DFT results

According to r2SCAN+rVV10, the etch step (*O)3SiF + CF4(g) → (*O)2SiF2 + *OCF3 (CF4 breaking the Si-O back bond) on a-SiO₂ (4.1 F/nm²) (at the Si atom initially bonded to one F (1.56 Å) and three O (1.61, 1.62, 1.64 Å), 1.64 Å bond cleaved, 1.45 nm² surface cell) (remark: one patch of a glass that a learned potential made; one site of one small amorphous model; the surface is metastable, as it has a lower form; so low a frequency is only rough) has a ν_imag(TS) (lower bound) of 175 cm-1.
At the r2SCAN+rVV10 level, the removal of one surface atom as MoBr5(g) on clean Mo(100) surface after uptake of 15.2 Br atoms/nm² (in-plane supercell area: 0.79 nm2) (remark: not checked against measurements; a rebuilt layer, which a real surface needn't reach; an upper bound; r2SCAN+rVV10's magnetism here may be an artefact) shows a removal energy at the easiest site found, with any ligands taken from the surface of 1.81 eV.
At the DFT-r2SCAN level, diffusion of the pair of substitutional Mo and a vacancy on Si sites in bulk MnP-type NiSi (remark: not checked against measurements) shows a migration barrier Em of 1.32 eV.
According to DFT-r2SCAN, an In atom (bonded to 6 O; 2.70 Å from the defect) at an O vacancy (charge +2; the missing O was bonded to 3 In; nearest metals In at 2.2 Å, In at 2.4 Å, In at 2.7 Å, Zn at 2.9 Å and In at 3.4 Å) in amorphous In-Zn oxide (In:Zn = 5:1) (remark: such values missed their lab check, which had only other elements; a learned potential made the glass) has a C_Q(¹¹⁵In) of -250 MHz and an asymmetry parameter η of the electric field gradient tensor of 0.28.
At the DFT-r2SCAN level, Al3Sc [Pm-3m] (L12 structure, in shear on (110) along [001], other stresses relaxed) shows a volumetric strain at a shear strain of 21% of 5.3 %.
According to PBE0-D4//rev-vdW-DF2, SeOF₂ in the solid state (molecular crystal, space group Pca21, 4 formula units per primitive cell) (remark: the same calculation in rev-vdW-DF2 missed its lab check on differences between like compounds; the crystal's bond lengths may be wrong, to judge by measurements) has a static sublimation energy without vibrational contributions of 73.3 kJ/mol, a ΔH_subl at T = 298 K of 68.6 kJ/mol and a DFT-D4 dispersion term in the electronic sublimation energy of 39.5 kJ/mol.
According to r2SCAN on HSE06 geometries, the N-B pair (N_O–B_Mg) in rock salt MgO (charge -1, spin 1/2, about Cs symmetry, nucleus: O with 6 Mg at 2.02 to 2.12 Å, 4.02 Å from the atom with the most spin) (remark: this charge is never the stable one; in a test radical the isotropic part was over 25% off the all-electron value) has a ¹⁷O hyperfine coupling (Axx + Ayy + Azz)/3 of -8.61 MHz and an anisotropic ¹⁷O hyperfine coupling constant b (A∥ = a + 2b) of -0.57 MHz.
According to r2SCAN ΔSCF on r2SCAN+rVV10 geometries, a C atom (in C6H18N3Zr; bonded to 3 H and N; C-N 1.45 Å; one of 5 alike) of the adsorbed product of the step Zr(NMe2)4 → Zr(NMe2)3* + NMe2* on bare Ge(100), with buckled dimers (p(2×2)) (coverage 0.78 per nm²) (remark: its lab check passed, but had no case like this; the product may have lower forms) has a C 1s BE (vs. E_vac of the adsorbate-free surface, one-point calibration to experiment) of 291.18 eV.
According to r2SCAN+rVV10//rev-vdW-DF2, atomic I adsorbed on Ru(0001) precovered with 1.3 dmpd per nm² (1.59 nm² cell, dmpd: 2,4-dimethylpentadienyl) (remark: the same calculation in rev-vdW-DF2 missed its lab check on clean surfaces; the clean surface's cell may differ in width) has an adsorption energy penalty vs. the clean surface (positive = weaker binding) of 0.09 eV.
According to r2SCAN ΔSCF on r2SCAN+rVV10 geometries, a surface O atom (bonded to H and Zr, and to Hf of the adsorbate; 0.1 Å below the adsorbate-free surface's top heavy atom; one of 2 alike) beside the adsorbed product of the step O-H* + Hf(NEtMe)4 → O-Hf(NEtMe)3* + HNEtMe on hydroxylated m-ZrO₂(1̄11) surface with terminal OH, bridging OH and H₂O coverages of 2.3, 2.3 and 2.3 nm⁻² (at a coverage of 0.75/nm²) (remark: its lab check passed, but had no case like this; the product may have lower forms) has an O 1s BE (vs. E_vac of the adsorbate-free surface, one-point calibration to experiment) of 536.12 eV, a ΔBE(O 1s) vs. the substrate peak of 1.62 eV, an initial-state O 1s chemical shift referenced to the substrate signal of 0.43 eV and a final-state contribution to the O 1s core-level shift relative to the substrate peak of 1.19 eV.
At the HSE06 on r2SCAN geometries level, an O atom (bonded to 1 In and 2 Ga at 1.78 to 2.17 Å) in amorphous In-Ga-Zn oxide (In:Ga:Zn = 1:4:1) (defect-free, quenched sample 7) (remark: such values missed their lab check; a learned potential made the glass) shows a ¹⁷O QCC (C_Q) of 5.20 MHz.
At the DFT-PBEsol level, cubic NiSi₂ [Fm3̄m] (CaF2-type, under pure shear stress on (001) along [110]) shows a shear stress based on instantaneous area at a shear strain γ of 21% of 13.0 GPa, a shear stress based on instantaneous area at a shear strain γ of 24.5% of 14.9 GPa and a shear stress based on instantaneous area at a shear strain γ of 28% of 16.4 GPa.